First-principles data

Compound & System & Method & Remark & top zone-centre optical mode [1/cm] & observed \\
\hline
rutile tin dioxide & +2.4% biaxial strain in the (110) plane, other dimensions held & rigid-ion Morse (force field) & without LO-TO splitting & 805 & unstrained SnO2 (rutile, P42/mnm): highest zone-centre phonon = 782 cm⁻¹ (single crystal, B2g, Raman active) \\